We ran PBEsol on the (110) facet of RhPtNiGa (F-43m) (4.2 Å thin film) and found that its workfunction is 5.05 eV. When the (100) surface of Zn4STe3 (I-42m) (11.8 Å film) is calculated with HSE06, the computed lowest direct band-gap energy E_dir is 1.697 eV. When a Nb atom occupying a Ta lattice site in TaAs (I41md) (on 1 of 18 sublattice sites) is calculated with rev-vdW-DF2 (remark: doubtful: it includes the strain energy of another functional's geometry), the substitution energy E_sub is -0.33 eV. When an Ag atom occupying an Au lattice site in L10 AuCu (P4/mmm) (Ag doping level: 6.25%) is calculated with r2SCAN, the lattice parameter a is 2.869 Å, the lattice parameter c is 3.526 Å, the average distance from the impurity site to the 12 nearest atoms is 2.751 Å and the change in average atomic volume is -0.117 %. When a neutral Li interstitial in Cs2SrMnBr6 (P-3m1) (30-atom supercell, referenced to the pure elements) is calculated with r²SCAN+rVV10 (remark: doubtful: it includes the strain energy of another functional's geometry), the formation energy is 0.46 eV. When the (001) facet of ZrPtGe (Pnma) (15.3 Å thin film) is calculated with r²SCAN+SOC, the density of electronic states g(E) within roughly 0.2 eV on either side of the Fermi level is 0.383 states/eV per atom. When the (110) facet of HfPd2Au (P4/mmm) (9.7 Å thin film) is calculated with HSE12s (remark: doubtful: it includes the strain energy of another functional's geometry), the surface energy σ is 1.37 J/m². We ran LDA on Ca2MgO3 (P-3m1) and found that its directional harmonic mean hole mass ⟨1/mh*⟩⁻¹ is 0.878 m_0.